First-principles data

HSE06 on r2SCAN geometries run on amorphous InGaZnO4 of low density (5.53 g/cm³), O atom (bonded to 2 Ga and 1 Zn; 3.34 Å from the defect) at an O vacancy holding two H (charge +2; as one H on metal and a hydroxyl; the missing O was bonded to 1 Ga and 2 Zn; nearest metals Ga at 2.1 Å, Zn at 2.2 Å, Zn at 2.5 Å, Zn at 3.3 Å and Ga at 3.9 Å) (remark: such values missed their lab check; a learned potential made the glass) finished: quadrupole coupling C_Q of ¹⁷O = 4.74 MHz